Computed values

formula  system  theory  remark  result
scission of surface-bound Ir(CH₂CCH₂)(CO)₃ into surface-bound Ir(CO)₃ and CH₂CCH₂ on Ir(211)  -  harmonic transition-state theory on optB88-vdW//rev-vdW-DF2  the same calculation in rev-vdW-DF2 missed its lab check on barriers  log₁₀ of the forward rate constant k_f (s⁻¹) at 200 °C 8.9; log₁₀ of the forward rate constant k_f (s⁻¹) at 300 °C 9.6; log₁₀ of the forward rate constant k_f (s⁻¹) at 400 °C 10.1; log10 k_b (s⁻¹ per site, unit coverages) at 300 °C -1.0
amorphous mixed oxide of indium, gallium and zinc in the atomic proportions 1:2:1  O atom (bonded to 2 Ga and 1 Zn; to 1 In, 2 Ga and 1 Zn without the defect; 3.90 Å from the defect) at interstitial H (charge -1; as a hydroxyl; nearest metals Ga at 2.3 Å, In at 2.5 Å, Ga at 2.6 Å, In at 2.8 Å and Ga at 2.9 Å)  LAK on r²SCAN geometries  such values missed their lab check; a learned potential made the glass; it may ionize in a larger cell; metals trap two of the electrons, and in HSE06 such forms are almost never as stable as charge +1; includes a lasting rearrangement of the glass  oxygen-17 quadrupolar coupling C_Q -3.35 MHz
gas-phase dissociative ionization e⁻ + Ir(MeCp)(C4H6) → Ir(C4H6)⁺ + MeCp + 2 e⁻  ligand: butadiene  ωB97M-V//ωB97X-D3(BJ)  not checked against measurements  0 K thermochemical threshold energy 11.74 eV
clean molybdenum (110) surface  ordered monolayer of the thiol C11H24OS (R-SH → RS* + ½ H2, R = 11-hydroxyundecyl), packing density 3.58 molecules/nm², 1 per supercell  BEEF-vdW on rev-vdW-DF2 geometries  not checked against measurements  monolayer formation energy per molecule from the uncoated substrate and the vapor (negative values favorable) -3.05 eV; work function of the bare surface 4.79 eV
gas-phase reaction Mo(CH2CHCHCH2)3 → Mo(CH2CHCHCH2)2 + CH2CHCHCH2  -  ωB97M-V//PBE0-D3(BJ)  not checked against measurements; unsure, as CCSD(T) disagrees; a ground state's spin is unsure  298 K enthalpy of reaction 153.8 kJ mol⁻¹
amorphous mixed oxide of indium, gallium and zinc in the atomic proportions 3:1:1  O atom (bonded to 3 In; 3.68 Å from the defect) at an O vacancy (charge +2; the missing O was bonded to 2 In and 1 Ga; nearest metals Ga at 1.9 Å, In at 2.2 Å, In at 2.2 Å, In at 3.4 Å and In at 3.8 Å)  DFT-r2SCAN  such values missed their lab check; a learned potential made the glass; includes a lasting rearrangement of the glass  oxygen-17 quadrupolar coupling C_Q 4.11 MHz; electric-field-gradient (EFG) asymmetry η 0.36
atomic B adlayer on Co(0001)  surface cell area 0.85 nm²  RPBE//rev-vdW-DF2  not checked against measurements; the surface itself rearranges  average formation energy per adsorbate at a coverage of 23.5 nm⁻², relative to gas-phase BH₃ and H₂ -0.87 eV
the gas-phase ion-pair formation e⁻ + Nb(NtBu)H2 → Nb(NtBu)H⁺ + H⁻ + e⁻  -  B2GP-PLYP-D3(BJ)//ωB97X-D3(BJ)  not checked against measurements  0 K thermochemical threshold energy 8.90 eV
amorphous InGaZnO₄  O atom (bonded to 1 In, 1 Ga and 1 Zn; 3.69 Å from the defect) at interstitial H (charge +1; as a hydroxyl; nearest metals Zn at 2.2 Å, Ga at 2.3 Å, In at 2.4 Å, In at 2.6 Å and Zn at 2.7 Å)  DFT-r2SCAN  such values missed their lab check; a learned potential made the glass  oxygen-17 quadrupolar coupling C_Q 6.02 MHz; electric-field-gradient (EFG) asymmetry η 0.48
baddeleyite (ZrO₂)  Oᵢ–Oᵢ complex, charge +1, spin 1/2, about C1 symmetry, nucleus: Zr with 8 O at 2.10 to 2.28 Å, 2.22 Å from the atom with the most spin  DFT-HSE06  the isotropic part lacks core polarization  ⁹¹Zr anisotropic hyperfine coupling constant b (A∥ = a + 2b) -0.32 MHz
self-supporting (100)-cut sheet of tetragonal anatase (I41/amd) TiO₂ made up of 8 layers of cations  under -2% biaxial strain, clean surfaces  one-shot HSE06 on r²SCAN+rVV10 orbitals and geometries  not checked against measurements; the k-mesh can miss a band edge  energy from the valence band maximum to the vacuum level (average of both surfaces) 8.07 eV
a regular Zn-O bond near the interface of amorphous SiO2 on amorphous InGaZnO4  0.6 Å into the amorphous SiO2 from interface 1, total charge 0, reaction: Zn-O + H2 → Zn-H + H-O  HISS  one path at one site in one model; the bonds that change differ from those named; not checked against measurements  forward activation energy 2.52 eV; E_a,rev 0.48 eV; E_FS − E_IS 2.04 eV